- HfO2:Al,P (3.12 and 3.12 cat%, respectively) in the monoclinic P21/c phase, unstressed, disorder represented by a single Hf30AlPO64 quasirandom cell: r²SCAN (remark: not checked against measurements) theoretical energy gap (counting any defect levels) 4.67 eV
- Be-doped polar orthorhombic HfO2 (Pca2₁) with Be on 3.12% of cation sites and charge-compensating vacancies on 1.56% of O sites, (111) film with εxx = εyy = -2% in the film plane, one Hf31BeO63 SQS supercell, all polar units switched together via the tetragonal phase: HSE06 on r2SCAN+rVV10 geometries (remark: the tetragonal structure is distorted) theoretical energy gap (at the transition state) 6.02 eV
- layered hexagonal (held flat) AlN with As on 8.33% of the anion sites, stress-free, Al48N44As4 cell: HSE06 on r2SCAN+rVV10 geometries (remark: this method missed its lab check) theoretical energy gap (counting any defect levels) 2.77 eV
- antipolar orthorhombic (Pbca) HfO2 with S on 3.12% of the anion sites, Hf32O62S2 supercell, cell shape and volume relaxed to zero stress: r²SCAN (remark: not checked against measurements) theoretical energy gap (counting any defect levels) 3.94 eV
- TiO2:Dy,F (rutile, 1 Dy_Ti + 1 F_O in 16 f.u.), most stable configuration found, cell and ions fully relaxed, Cm symmetry: DD-PBE0 on r2SCAN+rVV10 geometries (remark: not checked against measurements; the rutile cell can't hold a distortion that may lower it; 4f levels left out) theoretical energy gap 3.23 eV
- wurtzite AlN co-doped with Zn (16.7% of cation sites) and Si (16.7% of cation sites), (0001) thin film, in-plane biaxial strain -3%, one Al32Zn8Si8N48 quasirandom supercell, homogeneous ferroelectric switching along the path through the planar h-BN-like configuration: HSE06 on r2SCAN+rVV10 geometries theoretical energy gap (at the transition state) 3.37 eV
- polar Pca2₁ phase of ZrO2 with 3.12 cat.% Sr and 6.25 cat.% Nb, unstressed, disorder represented by a single Zr29Nb2SrO64 quasirandom cell: r²SCAN (remark: not checked against measurements) theoretical energy gap (counting any defect levels) 3.54 eV
- Ca-doped polar orthorhombic Hf0.5Zr0.5O2 (Pca2₁) with Ca on 6.25% of cation sites and charge-compensating vacancies on 3.12% of O sites, (111) epitaxial film, 0% biaxial strain, alloy modeled by one Hf15Zr15Ca2O62 SQS: HSE06 on r2SCAN+rVV10 geometries (remark: not checked against measurements) theoretical energy gap (counting any defect levels) 5.09 eV
- polar orthorhombic ZrO2 (space group 29) with a cation-site Ce fraction of 12.5%, (001) film, equibiaxial strain 0%, one SQS realization (Zr28Ce4O64), lowest unconstrained path found for polarization switching in 32 f.u.: HSE06 on r2SCAN+rVV10 geometries theoretical energy gap (at the transition state) 3.99 eV
- tetragonal (P42/nmc) Hf0.25Zr0.75O2 with Ca on 3.12% of the cation sites and compensating vacancies on 1.56% of the O sites, stress-free, one quasi-random Zr24Hf7CaO63 cell: HSE06 on r2SCAN+rVV10 geometries (remark: not checked against measurements) theoretical energy gap (counting any defect levels) 5.55 eV
- rs-Al0.67Sc0.33N with 8.33 cation% Zn and 8.33 cation% Ti, unstressed, disorder represented by a single Al24Sc16Ti4Zn4N48 quasirandom cell: r2SCAN+rVV10 (remark: the same calculation in HSE06 missed its lab check) theoretical energy gap (counting any defect levels) 0.30 eV
- In-doped polar orthorhombic HfO2 (Pca2₁) with In on 6.25% of cation sites and charge-compensating vacancies on 1.56% of O sites, (111) film with εxx = εyy = 0% in the film plane, one Hf30In2O63 SQS supercell, homogeneous reversal, former spacer layers carrying the polarization afterwards and former polar layers acting as spacers: HSE06 on r2SCAN+rVV10 geometries (remark: another path to the same state is lower) theoretical energy gap (at the transition state) 5.00 eV
- perovskite BaZrO3 with 1 Ga for Zr and 1 Ta for Zr in 8 formula units, lowest arrangement found, stress-free, space group P4/m: r2SCAN+rVV10 (remark: not checked against measurements; its symmetry isn't settled) theoretical energy gap 3.37 eV
- monolayer boron phosphide on a polar monolayer of CuInP2Se6, 2×2 on 1×1 cells, the polar layer strained to fit, the polar layer's dipole away from boron phosphide, which lies on its side without the Cu: r2SCAN+rVV10 (remark: not checked against measurements) theoretical energy gap 0.84 eV
- antipolar orthorhombic Pbca Hf0.5Zr0.5O2 with a beryllium cation fraction of 3.12% and a compensating oxygen-vacancy concentration of 1.56% of O sites, epitaxial constraint: polar phase (001), biaxial strain +2%, orientation of lowest energy for this phase, 1 SQS, Zr16Hf15BeO63: LDA (remark: not checked against measurements) theoretical energy gap (counting any defect levels) 3.85 eV
- antipolar orthorhombic Pbca ZrO2 with a scandium cation fraction of 12.5% and a compensating oxygen-vacancy concentration of 3.12% of O sites, epitaxial constraint: polar phase (111), biaxial strain -2%, orientation of lowest energy for this phase, 1 SQS, Zr28Sc4O62: PBEsol (remark: not checked against measurements) theoretical energy gap (counting any defect levels) 3.61 eV
- ferroelectric orthorhombic ZrO2 (space group Pca21) with 1.56% of the anion sites occupied by N and 1.56% by Cl, zero stress, Zr32O62NCl supercell, homogeneous polarization switching via the tetragonal phase: HSE06 on r2SCAN+rVV10 geometries theoretical energy gap (at the transition state) 5.21 eV
- Sr-doped polar orthorhombic ZrO2 (Pca2₁) with Sr on 6.25% of cation sites and charge-compensating vacancies on 3.12% of O sites, epitaxial constraint: polar phase (001), biaxial strain 0%, orientation of lowest energy for this phase, 1 SQS, Zr30Sr2O62: LDA (remark: not checked against measurements) theoretical energy gap (counting any defect levels) 3.46 eV
- B1 MgO with 2 of its Mg atoms replaced by Y and 1 Mg site left vacant, in 16 formula units, minimum-energy configuration among those examined, symmetry C2, at zero applied stress: HSE06 on r2SCAN+rVV10 geometries (remark: not checked against measurements) theoretical energy gap 6.20 eV
- rs-AlN with 16.7 cation% Ga and 16.7 cation% Gd, unstressed, disorder represented by a single Al32Ga8Gd8N48 quasirandom cell: r2SCAN+rVV10 (remark: the same calculation in HSE06 missed its lab check; 4f levels left out) theoretical energy gap (counting any defect levels) 2.73 eV
- Ba+Ta co-substituted HfO2 with the tetragonal P42/nmc structure (cation-site fractions: 6.25% Ba, 12.5% Ta), unstressed, disorder represented by a single Hf26Ta4Ba2O64 quasirandom cell: HSE06 on r2SCAN+rVV10 geometries (remark: not checked against measurements; the tetragonal cell is distorted, and is tetragonal only on average) theoretical energy gap (counting any defect levels) 4.92 eV
- bilayer of GaSe-type GaInS2 (S-In-Ga-S from the bottom) on GaSe in AbbA BccB stacking, stacking order: bottom → top, anions: uppercase, in-plane lattices: strained to match: rev-vdW-DF2 (remark: not checked against measurements) theoretical energy gap 1.05 eV
- HfO2:Ba,Nb (3.12 and 6.25 cat%, respectively) in the monoclinic P21/c phase, unstressed, disorder represented by a single Hf29Nb2BaO64 quasirandom cell: HSE06 on r2SCAN+rVV10 geometries (remark: not checked against measurements) theoretical energy gap (counting any defect levels) 4.26 eV
- polar orthorhombic (Pca21) HfO2 with Ho on 12.5% of the cation sites and compensating vacancies on 3.12% of the O sites, stress-free, one quasi-random Hf28Ho4O62 cell, uniform polarization reversal through the tetragonal structure: HSE06 on r2SCAN+rVV10 geometries (remark: 4f levels left out) theoretical energy gap (at the transition state) 5.63 eV